Computed values

## corundum (Al₂O₃), yttrium–zirconium complex (Y_Al–Zr_Al), charge +1, atom: Y with 9 O at 2.05 to 2.99 Å, part of the defect
PBEsol ΔSCF on r2SCAN geometries results
remark: such values missed their lab check, which had only other elements
ΔE_B(Y 3d) relative to Y_Al (q = 0): 0.48 eV

## monoclinic ZrO₂ in P2₁/c, tantalum–yttrium complex (Ta_Zr–Y_Zr), charge 0, atom: Y with 7 O at 2.16 to 2.33 Å, part of the defect
HSE06 ΔSCF on r2SCAN geometries results
remark: such values missed their lab check, which had only other elements
ΔE_B(Y 3d) relative to Y_Zr (q = -1): 0.26 eV